DFT results

With PBEsol on r2SCAN+rVV10 geometries, we obtain for wurtzite ZnO(0001) sandwiched between short-circuited Ru(0001) electrodes (8 cation planes thick, hcp Ru strained to fit the film, abrupt single-domain model) (remark: the same calculation in HSE06 missed its lab check; carriers spilled into the film in r2SCAN+rVV10, so barriers and fields reflect a pinned band edge, not the interface) an electron Schottky barrier height with polarization pointing away from the interface of -0.85 eV, a conduction-band offset from the electrode Fermi level (P toward the interface) of 0.05 eV, a depth of the valence-band maximum below the electrode Fermi level (P away from the interface) of 1.55 eV and a Schottky barrier for holes ΦBp (P toward the contact) of 0.66 eV. Calculations on oxygen at an interstitial site complexed with the carbon self-interstitial (O_i–C_i) in 4H-carborundum (4H polytype, charge 0, on the C site with 4 Si at 1.88 to 1.90 Å, atom: O with 1 C at 1.48 Å and 2 Si at 1.66 to 1.74 Å, part of the defect) with PBEsol ΔSCF on r2SCAN geometries (remark: such values missed their lab check) yield an O 1s core-level binding energy shift relative to substitutional O on the C site in charge state +2 of -0.86 eV.